According to DFT (PBEsol), a (010) film of MgZrNi2 (about 10 Å thick (on the ordered crystal's own axes), with Zn for the outermost Mg) has an electronic DOS in a window of about ±0.2 eV centered on the Fermi energy of 0.797 states/eV per atom.

According to r2SCAN meta-GGA, the GaCuZr(112̄0) surface (#187) (slab thickness = 10.4 Å) has an electronic DOS in a window of about ±0.2 eV centered on the Fermi energy of 0.609 states/eV per atom.

According to r2SCAN meta-GGA, Y₃PTe₂ (#164) has an electronic DOS in a window of about ±0.2 eV centered on the Fermi energy of 0.437 states/eV per atom.

According to rev-vdW-DF2, the RuMo₂Ti₂(110) surface (#139) (slab thickness = 6.5 Å) has an electronic DOS in a window of about ±0.2 eV centered on the Fermi energy of 0.913 states/eV per atom.